First-principles data

Q: What does PBEsol give for NbNiSi (niobium nickel silicide) [P4/nmm]?
A: The c33 is 378.8 GPa, the c44 is 117.0 GPa, the directionally averaged bare plasma frequency is 4.109 eV, the basal-plane Drude plasma energy ħω_p is 3.374 eV, the unscreened plasma frequency along c is 5.281 eV and the direction-averaged ρλ is 10.24 10⁻¹⁶ Ω m².

Task: estimate the PBEsol result for Y4ZnGe3 (yttrium zinc germanide) [P4/mmm].
Answer: c33 113.4 GPa, c44 27.37 GPa, Poisson's ratio νH in the Hill approximation 0.339, longitudinal wave velocity of the polycrystalline aggregate 4.224 km/s, shear sound speed (polycrystalline) 2.087 km/s and Debye temperature ΘD from the average sound velocity 250.1 K